DFT results

At the DD-PBE0 on HSE06 geometries level, Re incorporated on the Ga sublattice in IGZO (P2/m) (Ga and Zn ordered in rows, charge +2, spin 1, about Cs symmetry, nucleus: Zn with 4 O at 1.93 to 2.07 Å, 3.29 Å from the atom with the most spin, mean of 2 alike) shows a quadrupole coupling constant of ⁶⁷Zn of 14.6 MHz and a local spin population from Voronoi analysis of 0.005 electrons.
According to DD-PBE0 on HSE06 geometries, Zn incorporated on the Al sublattice complexed with Zn incorporated on the Al sublattice in w-aluminum nitride (charge 0, spin 1, about Cs symmetry, nucleus: Zn with 4 N at 1.94 to 2.30 Å, part of the defect, 1.98 Å from the atom with the most spin) (remark: sensitive to the k-mesh) has a quadrupole coupling constant of ⁶⁷Zn of 59.4 MHz and a local spin population from Voronoi analysis of 0.049 electrons.
At the PBEsol on HSE06 geometries level, vanadium (V, which isn't a vacancy) on Zn's site in wurtzite ZnO (P63mc) (charge +1, spin 1, about C3v symmetry, nucleus: Zn with 4 O at 1.95 to 2.04 Å, 3.22 Å from the atom with the most spin, mean of 3 alike) shows a quadrupole coupling constant of ⁶⁷Zn of 14.3 MHz and a local spin population from Voronoi analysis of 0.004 electrons.
According to DD-PBE0 on HSE06 geometries, F incorporated on the N sublattice complexed with Zn incorporated on the Ga sublattice in hexagonal gallium nitride (charge 0, spin 1/2, about C1 symmetry, nucleus: Zn with 3 N at 1.96 to 1.98 Å and 1 F at 2.20 Å, part of the defect, 3.43 Å from the atom with the most spin) (remark: this charge is never the stable one) has a quadrupole coupling constant of ⁶⁷Zn of 53.8 MHz and a local spin population from Voronoi analysis of 0.026 electrons.
At the PBEsol on HSE06 geometries level, Hf incorporated on the Al sublattice complexed with Zn incorporated on the Al sublattice in α-alumina (charge +1, spin 1/2, about C1 symmetry, nucleus: Zn with 6 O at 1.91 to 2.19 Å, part of the defect, 1.95 Å from the atom with the most spin) (remark: HSE06, which gave the structure, may spread the hole too far) shows a quadrupole coupling constant of ⁶⁷Zn of 29.8 MHz and a local spin population from Voronoi analysis of 0.117 electrons.